We ran optB88-vdW on Li2GeMoO6 (space group R-3) (at 4 GPa) and found that its hole mass (harmonic mean over directions) is 1.920 m_e. In experiments on SiC (phase not stated), the hole mass is 1 m_e. We ran SCAN on 24R-SiC (space group #160) and found that its hole mass (harmonic mean over directions) is 0.590 m_e. When InGaCdO4 (space group R3m) is calculated with r2SCAN+SOC (remark: doubtful), the hole mass (harmonic mean over directions) is 1.618 m_e. When BaPbHf2O6 (space group #8) is calculated with DFT (r2SCAN) (remark: doubtful), the hole mass (harmonic mean over directions) is 1.684 m_e. We ran PBE+D3 on ordered Ge1.5Si1.5N4 (space group #146) (under uniaxial strain of -3.6% in the [0001] direction) (remark: doubtful) and found that its hole mass (harmonic mean over directions) is 1.279 m_e. When NaAg4Cl5 (space group #12) (in the unit cell of NaAg4Br5) is calculated with GFN1-xTB (tight binding) (remark: doubtful), the hole mass (harmonic mean over directions) is 2.215 m_e. When GaAlBN3 (space group #8) is calculated with DFT (LDA), the hole mass (harmonic mean over directions) is 0.830 m_e. When ordered Mg0.5Zn0.5O (space group #115) (under biaxial strain of +2.4% in the (001) plane) is calculated with optB88-vdW, the hole mass (harmonic mean over directions) is 0.829 m_e, the energy relative to the unstrained cell is 3.922 meV/atom and the mean in-plane stress, positive in tension is 1.924 GPa.